| Crystal | Space group | System | Functional | Result |
|---|---|---|---|---|
| BaNiBiO6 | P312 | - | TM | N(E) within ~0.2 eV of EF 0.879 states/eV per atom; spin polarization near the Fermi level -91.03 %; maximum atom-resolved spin moment 0.160 μ_B |
| Ag3TiSe4 | P-43m | - | HSE06 | N(E) within ~0.2 eV of EF 0.490 states/eV per atom |
| Bi2PdLa | P4/nmm | - | rev-vdW-DF2 | N(E) within ~0.2 eV of EF 0.660 states/eV per atom |
| dititanium nitride | Pmmn | lattice fixed to that of Mo2N | r²SCAN | N(E) within ~0.2 eV of EF 0.869 states/eV per atom; direction-averaged Drude plasma frequency 3.767 eV; ρ × λ (directional average) 10.20 10⁻¹⁶ Ω m² |
| RuMoNb2 | Fm-3m | - | HSE06 | N(E) within ~0.2 eV of EF 0.321 states/eV per atom; Fermi velocity averaged over the Fermi surface 4.904 10⁵ m/s |
| Zn2Rh2LaB | P4/mmm | - | PBEsol | N(E) within ~0.2 eV of EF 0.327 states/eV per atom; isotropic shear modulus μ (Hill approximation) 83.80 GPa; modulus of elasticity (Hill average) 209.5 GPa; single-crystal elastic constant C11 317.3 GPa; single-crystal elastic constant C12 81.68 GPa; single-crystal elastic constant C13 65.00 GPa |
| ordered Sn0.25Ge0.125Si0.625 | P3m1 | - | LDA | N(E) within ~0.2 eV of EF 0.106 states/eV per atom |
| AlTaTi2 | Fm-3m | - | rev-vdW-DF2 | N(E) within ~0.2 eV of EF 1.057 states/eV per atom; Fermi velocity averaged over the Fermi surface 3.021 10⁵ m/s |